DFT results

ZnO (space group F-43m), +1.5% uniaxial strain along [001] / PBEsol+D3 / theoretical energy band gap: 0.6 eV; vs experiment: unstrained ZnO (zinc blende, F-43m): band gap 3.27 eV
MgScTa (space group No. 107) / HSE06 / theoretical energy band gap: 0.0 eV
SnW4S3Se7 (space group P3m1), on the lattice of SnPt4S3Se7 / r2SCAN+rVV10 / theoretical energy band gap: 0.0 eV
BaNiO3 (space group No. 221) / HSE06 / theoretical energy band gap: 0.0 eV
La3As2Bi (space group No. 164), in the Y3As2Bi lattice / HSE06 / theoretical energy band gap: 0.0 eV
Ta2MoC2Si (space group I4mm) / PBEsol / theoretical energy band gap: 0.0 eV
HgIn4As4O (space group R3m) / HSE06 / theoretical energy band gap: 0.0 eV
AuBiS2 (space group No. 166) / DSH / theoretical energy band gap: 1.6 eV
PbGe3Si (space group No. 44) / HSE06 / theoretical energy band gap: 0.0 eV
Ag3SbTe3 (space group R3c) / GW (G0W0@r2SCAN) / theoretical energy band gap: 1.0 eV
Pb2SiC (space group P3m1) / PBEsol / theoretical energy band gap: 0.0 eV
Rh5Sn (space group No. 155) / HSE06 / theoretical energy band gap: 0.0 eV
CdTe / DD-RSH-CAM+SOC / theoretical energy band gap: 1.5 eV; vs experiment: band gap 1.45 eV (cubic)
CaLa2SnO (space group No. 123) / HSEsol+SOC / theoretical energy band gap: 0.0 eV
AgBrCl (space group No. 11), ε_[010] = +2%, uniaxial / HSE06+D3(BJ) / theoretical energy band gap: 0.0 eV
Nb4CN (space group Cmmm) / PBEsol / theoretical energy band gap: 0.0 eV